Simulation summary

formula & space group & theory & remark & result \\
\hline
tetragonal BeZn3S4 & #121 & SG4 & - & hole effective mass (harmonic mean over directions) 0.422 m0; Hill-averaged shear modulus GH 39.14 GPa; Hill-averaged Young's modulus 101.5 GPa; C11 116.8 GPa; C12 66.49 GPa \\
orthorhombic RbZnAuS2 & #67 & r2SCAN+SOC & doubtful & hole effective mass (harmonic mean over directions) 0.408 m0 \\
Au3TaSSe3 & R3m & HLE16 & - & hole effective mass (harmonic mean over directions) 0.723 m0 \\
triclinic KSnSe2S & #2 & r2SCAN & - & hole effective mass (harmonic mean over directions) 1.465 m0; max. Γ phonon freq. (computed cell) 449.2 1/cm \\
tetragonal MgHgF4 & #123 & AK13 & doubtful & hole effective mass (harmonic mean over directions) 2.863 m0 \\
KLiTlSb & R3m & PBEsol & doubtful: the gap is so narrow that the bands may be inverted & hole effective mass (harmonic mean over directions) 0.393 m0 \\
LiZrIrSn & F-43m & vdW-DF-cx & - & hole effective mass (harmonic mean over directions) 0.670 m0 \\
triclinic BaPb3Ga4O10 & #1 & r2SCAN & doubtful & hole effective mass (harmonic mean over directions) 2.576 m0 \\
monoclinic Rb4HClBr2 & #10 & HSE06 & doubtful & hole effective mass (harmonic mean over directions) 4.786 m0 \\
triclinic TlPS2Se2 & #1 & r2SCAN & doubtful & hole effective mass (harmonic mean over directions) 0.697 m0 \\
Tl2Ga2S3Se & R3m & r2SCAN & - & hole effective mass (harmonic mean over directions) 0.176 m0 \\
rhombohedral Sr4P2BrI & #166 & PBEsol & - & hole effective mass (harmonic mean over directions) 0.682 m0; Hill-averaged shear modulus GH 19.94 GPa; Hill-averaged Young's modulus 49.63 GPa; C11 65.67 GPa; C12 18.96 GPa \\